Within DFT-LDA, ZnRh$_{2}$Ge (P4/mmm) is found to have a formation energy of -0.50 eV per atom.
Mg$_{4}$SSe$_{3}$ (Cm) was studied in DFT (PBEsol), where its formation energy equals -1.27 eV per atom.
zinc aluminum telluride (P$\bar{4}$2m) was studied in DFT (PBEsol), where its formation energy equals -0.40 eV per atom.
Within DFT (PBEsol), CdLuAsS (R3m) is found to have a formation energy of -0.77 eV per atom.
Sn$_{2}$SrSe$_{3}$ (P$\bar{3}$m1) was studied in PET-OMAD-S (machine-learned potential), where its formation energy equals -0.95 eV per atom.
Within PET-OMat-S (machine-learned potential), CdZn$_{2}$Rh$_{6}$Ba$_{3}$ (C2/m) is found to have a formation energy of -0.22 eV per atom.
Pd$_{2}$ZrMg (Fm$\bar{3}$m) was studied in BEEF-vdW, where its formation energy equals -0.67 eV per atom.
PtTiTe$_{4}$ (P$\bar{3}$m1) was studied in OFR2 (remark: doubtful: it includes the strain energy of another functional's geometry), where its formation energy equals -0.59 eV per atom.